Computed values

Mg3Nb6O11 [P-3m1], Gd dopant on a Nb site, on 1 of 12 sublattice sites by revM11 (remark: doubtful) -> total spin moment m_s of the cell 6 Bohr magnetons, maximum local spin moment 6.919 Bohr magnetons
BaThP2O8 [C2/c], neutral P vacancy, supercell size: 48 atoms by mTASK -> total spin moment m_s of the cell 0.999 Bohr magnetons, maximum local spin moment 0.408 Bohr magnetons